Simulation summary

formula  space group  theory  result
tetragonal SnCa₂Sb₄  P-4m2, no. 115  r²SCAN+rVV10  NN Sn–Sb separation 2.87 Å; distance between nearest antimony atoms 3.06 Å; NN Ca–Sb separation 3.28 Å
monoclinic Ti₂NpNa₃S₆  C2/m, no. 12  DFT-r2SCAN  NN Ti–S separation 2.53 Å; NN Np–S separation 2.73 Å; NN Na–S separation 2.75 Å
monoclinic AuSbS₃  P2₁/c, no. 14  r²SCAN+rVV10 shifted to the HSE06 gap  n (λ = 589 nm, E at 6° to c) 3.36; refractive index along the b axis at 589 nm 3.91; index of refraction at 589 nm approximately perpendicular to the bc-plane 4.20
monoclinic Ag₅Pt  Cm, no. 8  DFT-r2SCAN  CIELAB lightness L* 84; color coordinate a* 1; b* (CIELAB color) 5; chroma C* 5